Calculated properties

r²SCAN on r²SCAN+rVV10 geometries gives a surface Al atom (bonded to 5 O; 1.4 Å below the adsorbate-free surface's top heavy atom) beside intact adsorbed SnF4 on hydroxylated α-Al2O3(0001), with 15.3 bridging OH per nm² (coverage 0.73 per nm²) (remark: at best metastable, as a reacted form is lower; a bond of the surface opens) an initial-state Bader charge of Al (no core hole) of 2.50 e and a net Bader charge of the core-ionized aluminum atom, core-hole charge included of 2.96 e.